* beryllium difluoride (P-1, no. 2), (01-1) facet: r2SCAN+rVV10 surface energy per unit area 0.53 J/m2
* Ta2FeCo3Al2 (Pn-3m), (211) surface: r2SCAN meta-GGA surface energy per unit area 2.99 J/m2
* Tl3ZnCl5 (I4/mcm, no. 140), (101) facet, another termination: r2SCAN+rVV10 surface energy per unit area 0.35 J/m2
* LiMg2RhF8 (P-421m, no. 113), (101) facet: r2SCAN meta-GGA surface energy per unit area 0.81 J/m2
* EuSc22HfTe12S24 (Pmm2, no. 25), (021) facet: r2SCAN+rVV10 surface energy per unit area 0.52 J/m2
* CuBeGePN4 (I-4, no. 82), (123) facet: r2SCAN meta-GGA (remark: may be polar) surface energy per unit area 1.95 J/m2
* Ba2Bi (I4/mmm, no. 139), (101) facet: r2SCAN+rVV10 surface energy per unit area 0.52 J/m2
* CdS2 (P21/c, no. 14), (100) facet: r2SCAN+rVV10 surface energy per unit area 0.45 J/m2
* MgPt4In (I4/mmm, no. 139), (001) facet: DFT (PBEsol) surface energy per unit area 1.05 J/m2
* Y2Pt4GaPb (P-3m1, no. 164), (01-13) facet: DFT (PBEsol) surface energy per unit area 1.23 J/m2
* Rb2BeSiO4 (F-43m, no. 216), (111) facet: r2SCAN meta-GGA (remark: may be polar) surface energy per unit area 0.60 J/m2
* Ti6Sn3C4 (P-6m2, no. 187), (0001) facet: r2SCAN meta-GGA surface energy per unit area 0.68 J/m2
* Y5GaTe5 (C2/m, no. 12), (20-1) facet: r2SCAN+rVV10 surface energy per unit area 0.67 J/m2
* ScRh5Al7 (Imm2), (100) surface: DFT (PBEsol) surface energy per unit area 1.84 J/m2
* BiNb11Te16 (Pm, no. 6), (001) facet: r2SCAN meta-GGA surface energy per unit area 0.21 J/m2
* LiSrBiMoO6 (Pna21, no. 33), (110) facet: r2SCAN meta-GGA surface energy per unit area 0.38 J/m2
* BePtBr6 (Ibam, no. 72), (210) facet: r2SCAN meta-GGA surface energy per unit area 0.03 J/m2
* CsHf2Te3Se (P21/m, no. 11), (001) facet: r2SCAN+rVV10 surface energy per unit area 0.27 J/m2
* CoHfN2 (P3m1, no. 156), (01-13) facet: r2SCAN meta-GGA surface energy per unit area 1.62 J/m2
* TmAlO3 perovskite, (100) facet: r2SCAN meta-GGA surface energy per unit area 1.78 J/m2
* boron monoarsenide (R-3m, no. 166), (01-15) facet: r2SCAN+rVV10 surface energy per unit area 1.61 J/m2
* monticellite (calcium magnesium orthosilicate), (010) facet: r2SCAN meta-GGA surface energy per unit area 1.17 J/m2
* BaMg2N2 (P-3m1), (10-10) surface: r2SCAN meta-GGA surface energy per unit area 0.78 J/m2
* thulium aluminium garnet (Pm, no. 6), (010) facet: r2SCAN meta-GGA surface energy per unit area 1.68 J/m2